Calculated properties

compound	symmetry	method	remark	formation energy [eV/atom]
ordered Si0.5Ge0.5C	Ama2	AM05	doubtful: it includes the strain energy of another functional's geometry	0.8
MgZn4S3Se2	R3m	DFT-PBEsol	-	-0.8
Mg2GeO4	Cmc2_1	DFT-PBEsol	-	-2.3
HfTi3CN2	Imm2	DFT-PBEsol	-	-1.4